Crystal & Space group & System & Method & Remark & Result \\
\hline
FePt2Ag & P4/mmm & - & N12 & - & density of states within about 0.2 eV of the Fermi energy 0.688 states/eV per atom; mean magnitude of the group velocity on the Fermi surface 4.861 10⁵ m/s; degree of spin polarisation around EF -37.32 %; highest spin moment of any atom 2.783 μ_B; MCA energy (positive for easy-axis anisotropy) 0.828 meV per atom; volumetric magnetocrystalline anisotropy Kmc (positive for easy axis, negative for easy plane) 9.033 MJ/m³ \\
Li3In & I4/mmm & fixed Pd3In cell & rev-vdW-DF2 & - & density of states within about 0.2 eV of the Fermi energy 0.364 states/eV per atom; mean magnitude of the group velocity on the Fermi surface 8.584 10⁵ m/s; C11 40.51 GPa; C12 41.60 GPa; C13 40.75 GPa; C33 33.56 GPa \\
Ga4NP2Sb & P3m1 & - & r²SCAN & - & density of states within about 0.2 eV of the Fermi energy 0.107 states/eV per atom \\
SnPtS2Te2 & P2/m & - & rev-vdW-DF2 & doubtful: it relaxed to a cell whose proportions differ from the given one's by over 8% & density of states within about 0.2 eV of the Fermi energy 0.234 states/eV per atom \\
BaCoBi2 & Cmcm & - & optPBE-vdW & - & density of states within about 0.2 eV of the Fermi energy 0.665 states/eV per atom; degree of spin polarisation around EF -8.96 %; highest spin moment of any atom 0.357 μ_B \\
Ti2Ta2Nb2C3 & C2/m & under biaxial strain of +1.5% in the (001) plane & r²SCAN & - & density of states within about 0.2 eV of the Fermi energy 0.527 states/eV per atom; energy difference ΔE with respect to the unstrained lattice 7.476 meV per atom; half-trace of the in-plane stress tensor (compression negative) 5.798 GPa \\
CaRuPtSi2 & I-4m2 & - & r²SCAN & - & density of states within about 0.2 eV of the Fermi energy 0.287 states/eV per atom \\
ordered Hg0.5Cd0.5S0.25Te0.75 & Pmmm & - & MS2 & - & density of states within about 0.2 eV of the Fermi energy 0.337 states/eV per atom \\